First-principles data

[DFT-PBEsol] Ti6RhCu [I4/mmm, tetragonal]: density of electronic states g(E) within roughly 0.2 eV on either side of the Fermi level = 0.966 states/eV per atom, modulus of rigidity (Hill average) = 60.23 GPa, VRH Young's modulus = 158.3 GPa, C11 = 215.3 GPa, C12 = 97.35 GPa, C13 = 121.4 GPa
[PET-OMAD-S (machine-learned potential)] Sc4HfAl2 [R-3m, rhombohedral] (remark: without LO-TO splitting): top zone-centre optical mode = 288 cm-1
[DFT-r2SCAN] Zn2Sn2AsSb3 [C2, monoclinic], point defect Se(Sb) (site 1 of 2), 1 in 12: lattice parameter a = 13.79 Å, length of lattice vector b = 6.213 Å, unit cell dimension c = 6.213 Å, avg. dopant–NN distance (4 neighbors) = 2.697 Å, ΔV_atom/V_atom = -0.269 %
[DFT-r2SCAN] Sc4Pd5Ag [P4/mmm], (110) surface, 7.0 Å film: vacuum work function = 3.91 eV
[DFT-HSE06] B27 titanium monosilicide: calculated bandgap = 0.00 eV; vs lab value: band gap 0 eV (metallic, no gap)
[rVV10] Nb2WCrC2 [P4mm, tetragonal], point defect C(i)^×, 24-atom cell, from the pure elements (remark: doubtful: it includes the strain energy of another functional's geometry): defect formation energy = 1.42 eV
[MACE-MPA-0 (machine-learned potential)] PtSTe [C2/m, monoclinic], point defect Va(Pt)^×, 36-atom cell, from the pure elements (remark: doubtful: it includes the strain energy of another functional's geometry): defect formation energy = 2.21 eV
[r2SCAN+rVV10] Co4NiCu [P-6, hexagonal], point defect Co(Ni)^×, 36-atom cell: density of electronic states g(E) within roughly 0.4 eV on either side of the Fermi level = 0.762 states/eV per atom, spin polarisation near the Fermi level = -63.34 %, net magnetic moment of the simulation cell (spin only) = 49.97 μ_B, maximum atom-resolved spin moment = 1.968 μ_B
[r2SCAN+D3(BJ)] Mg3Sn2ZnO6 [Pm], neutral Sn vacancy (site 1 of 2), 24-atom cell: avg. 1NN radial relaxation around the defect (+ outward, − inward) = 0.116 Å, max. displacement of host atoms = 0.507 Å
[PET-OMAD-S (machine-learned potential)] Zr3Ti2TaN6 [C2/m, monoclinic], (0 1 0) surface, 9.4 Å film: γ_surf = 2.57 J/m2
[DFT-r2SCAN] Cr2Ag2SbS6 [C2/m, monoclinic], (0 1 0) surface, 16.1 Å film: electron affinity (EA) = 4.65 eV
[DFT-PBEsol] Heusler MgPd2Sb, point defect Sn(Sb), 1 in 8: density of electronic states g(E) within roughly 0.4 eV on either side of the Fermi level = 0.326 states/eV per atom
[DFT-HSE06] TaPtCuZn [F-43m], (110) surface, 8.7 Å film: density of electronic states g(E) within roughly 0.2 eV on either side of the Fermi level = 0.401 states/eV per atom
[DFT-PBEsol] Ta4V2Si5 [C2/c], As substituting for Si (next to 3 Si, 5 Ta and 2 V), 1 in 20: substitution energy E_sub = 0.57 eV
[WC] BaPt2AsSb [P2_1/m, monoclinic], (0 1 0) surface, 4.6 Å film: calculated bandgap = 0.00 eV
[HISS] Mg3MoN4 [C2/m, monoclinic], (1 0 0) surface, 9.0 Å film: calculated bandgap = 3.96 eV